Computed values

## Al2Ga3Ti3 [Pmmm]
HSE06 hybrid DFT results
wavenumber of the lowest-lying optical phonon at the Brillouin zone centre (negative if imaginary): 117.7 cm-1